Calculated properties

With r2SCAN+rVV10, from the optical spectrum, we obtain for PrCuIn [P-62m] a plasma energy of the free electrons of 2.85 eV.
With r2SCAN, from the optical spectrum, we obtain for high-temperature V3O5 a plasma energy of the free electrons of 1.32 eV.
With r2SCAN, from the optical spectrum, we obtain for InCoHf2 [C2/m, monoclinic] a plasma energy of the free electrons of 3.60 eV.
With r2SCAN, from the optical spectrum, we obtain for Ta2Hf2C3 [C2/m, monoclinic] a plasma energy of the free electrons of 4.04 eV.
Calculations on Cr5Mo [Cmmm, orthorhombic] with r2SCAN, from the optical spectrum yield a plasma energy of the free electrons of 3.43 eV.
With r2SCAN, from the optical spectrum, we obtain for PtGe2 [Pnnm, orthorhombic] a plasma energy of the free electrons of 4.33 eV.
With r2SCAN, from the optical spectrum, we obtain for In3TlMg6 [P21/m, monoclinic] (wavelength: 1240, thickness: 10) a plasma energy of the free electrons of 6.55 eV.
Calculations on BiSnIn [I41md, tetragonal] (wavelength: 555, thickness: 200) with PBEsol, from the optical spectrum yield a plasma energy of the free electrons of 2.17 eV.